According to LAK on r²SCAN geometries, an O atom (neighbours Ga at 1.83 Å (which has 4 O), Zn at 1.87 Å (4 O), Zn at 2.05 Å (5 O), Zn at 2.24 Å (5 O); 3.67 Å from the defect) at an O vacancy holding one H (charge -1; as H on metal; the missing O was bonded to 2 In and 1 Zn; nearest metals In at 2.0 Å, In at 2.1 Å, Zn at 2.4 Å, Ga at 2.8 Å and Ga at 2.9 Å) in amorphous-phase InGaZnO4 (remark: such values missed their lab check; a learned potential made the glass; metals trap two of the electrons, and in HSE06 such forms are almost never as stable as charge +1; the sign means little, as η is near 1) has a quadrupole coupling C_Q of ¹⁷O of 1.71 MHz and a field-gradient asymmetry η of 0.95. According to r2SCAN meta-GGA, an O atom (bonded to 3 In and 1 Zn; 2.95 Å from the defect) at an O vacancy (charge +2; the missing O was bonded to 2 In and 2 Zn; nearest metals Zn at 1.9 Å, In at 2.2 Å, In at 2.3 Å, Zn at 2.5 Å and In at 3.6 Å) in amorphous indium gallium zinc oxide with an atomic ratio of In:Ga:Zn = 3:1:2 (remark: such values missed their lab check; a learned potential made the glass) has a quadrupole coupling C_Q of ¹⁷O of 3.23 MHz and a field-gradient asymmetry η of 0.64.